First-principles data

| Crystal | Space group | Method | Average volume per atom [Å3/atom] |
|---|---|---|---|
| Al2MnPt2Zn2 | R-3m | r2SCAN | 15.3 |